rhombohedral ordered In0.125Ga0.5Al0.375Sb (R3m, rhombohedral), 2 GPa
functional: PBE+D4
volume: 28.7 Å^3/atom

LaLuO3 (P3m1), +1% biaxial strain in the (0001) plane
functional: WC
volume: 14.4 Å^3/atom